Crystal, Case, Theory, Remark, Result
gaseous Ni(OH)2, name: dihydroxonickel, ωB97X-D3(BJ), -, Hirshfeld charge q(Ni) 0.48 e; Hirshfeld q(OH) per ligand -0.24 e; spin population (Hirshfeld) of the nickel atom 1.64; Hirshfeld spin density on each hydroxide ligand 0.18
gaseous Ni(CO)3(NCMe)⁺, "doublet, cation of: (acetonitrile)tricarbonylnickel", ωB97X-D3(BJ), -, Hirshfeld charge q(Ni) 0.15 e; Hirshfeld group charge per coordinated carbonyl 0.18 e; Hirshfeld charge on the acetonitrile ligand 0.29 e; spin population (Hirshfeld) of the nickel atom 0.92; ρ_spin per CO ligand (Hirshfeld) 0.01; Hirshfeld spin population on the acetonitrile ligand 0.03
gaseous NiS, name: nickel monosulfide, ωB97X-D3(BJ), -, Hirshfeld charge q(Ni) 0.25 e; Hirshfeld charge q(S) -0.25 e; spin population (Hirshfeld) of the nickel atom 1.11; spin population (Hirshfeld) of the sulfur atom 0.89
gaseous Ni(C2Me2)(CO)2⁻, "doublet, anion of: (2-butyne)dicarbonylnickel", ωB97X-D3(BJ), more diffuse functions might bind the anion more; the ion is at best metastable, Hirshfeld charge q(Ni) -0.13 e; Hirshfeld charge on the 2-butyne ligand -0.28 e; Hirshfeld group charge per coordinated carbonyl -0.29 e; spin population (Hirshfeld) of the nickel atom 0.19; Hirshfeld spin population on the 2-butyne ligand 0.09; ρ_spin per CO ligand (Hirshfeld) 0.36